Calculated properties

RPBE predicts that NbNi3 [Pmmn] (+1.5% biaxial strain in the (001) plane) has an electronic density of states near the Fermi level (within about 0.2 eV) of 0.669 states/eV per atom.
GGA-PBEsol predicts that ordered Ta₁.₅Nb₁.₅Sn [Pmm2, No. 25] (+2% uniaxial deformation along [100], cell otherwise fixed) has an electronic density of states near the Fermi level (within about 0.2 eV) of 1.242 states/eV per atom, an E_strained − E_unstrained of 6.418 meV atom⁻¹ and a uniaxial stress (tension positive) of 5.342 GPa.
LDA gives In₂BiF [P4/nmm, No. 129] (-1.6% (001) biaxial strain) an electronic density of states near the Fermi level (within about 0.2 eV) of 0.255 states/eV per atom, an E_strained − E_unstrained of 3.047 meV atom⁻¹ and an average in-plane stress (tensile positive) of -1.304 GPa.
GGA-PBEsol gives ordered Zr₀.₅Ti₀.₅MoSi₂ [Pmm2, No. 25] an electronic density of states near the Fermi level (within about 0.2 eV) of 0.505 states/eV per atom.
LDA predicts that rhombohedral Sb [R-3m] (+2% biaxial strain in the (0001) plane, other dimensions held) (remark: doubtful) has an electronic density of states near the Fermi level (within about 0.2 eV) of 0.057 states/eV per atom.
WC predicts that CuZrO₃ [R3, No. 146] (remark: not the ground state) has an electronic density of states near the Fermi level (within about 0.2 eV) of 0.867 states/eV per atom and a maximum site-projected spin moment of 0.507 μ_B.
PW91 predicts that AuCoAs [P6̄2m, No. 189] has an electronic density of states near the Fermi level (within about 0.2 eV) of 0.992 states/eV per atom, a degree of spin polarisation around E_F of -58.50 % and a maximum site-projected spin moment of 0.908 μ_B.
LDA gives TiSi [Cmmm, No. 65] (+0.5% [001] uniaxial strain) an electronic density of states near the Fermi level (within about 0.2 eV) of 0.548 states/eV per atom, an E_strained − E_unstrained of 0.141 meV atom⁻¹ and a uniaxial stress (tension positive) of 0.923 GPa.
GGA-PBE predicts that a sheet of Sn3S4Se2 (on the lattice of Mo3S4Se2) has an electronic density of states near the Fermi level (within about 0.2 eV) of 0.308 states/eV per atom.
LDA predicts that NdZn2Si2 [I4/mmm] has an electronic density of states near the Fermi level (within about 0.2 eV) of 2.643 states/eV per atom, a degree of spin polarisation around E_F of 82.67 % and a maximum site-projected spin moment of 3.295 μ_B.
LDA predicts that ZrHfGeN [R3m, No. 160] has an electronic density of states near the Fermi level (within about 0.2 eV) of 0.416 states/eV per atom and a mean Fermi speed of 6.004 10⁵ m/s.
GGA-PBE predicts that MgLi₂ [Fd3̄m, No. 227] has an electronic density of states near the Fermi level (within about 0.2 eV) of 0.520 states/eV per atom.